the aqueous cleavage of the Si-O bond of Si(OH)F2-OSiH3 (a cluster model of SiO2) by HF, 2 further explicit waters, etchant at 1 mol/L, associative path / r²SCAN-D4/SMD//B3LYP-D4 (remark: this method missed its lab check; in ωB97M-V/SMD it lies below a neighboring minimum, so is no barrier from that side) / Gibbs energy of the second transition state relative to the separated reactants (H transfer, 25 °C) 15.9 kJ/mol
wurtzite GaN, Sr<sub>Ga</sub>, charge +1, spin 1, about Cs symmetry / r²SCAN on HSE06 geometries / net spin on all the Ga atoms -0.05 electrons / net spin on all the N atoms 1.96 electrons / net spin on all the Sr atoms 0.09 electrons